Computed values

1. near-interface O vacancy at the nitrided SiO2/Si(110) interface, d = 3.4 Å from interface 1 into a-SiO2, local coordination 2 × Si: HSE06 (remark: one site in one model; shallow levels aren't counted) charge state stable for all Fermi levels in the Si band gap 0.00 e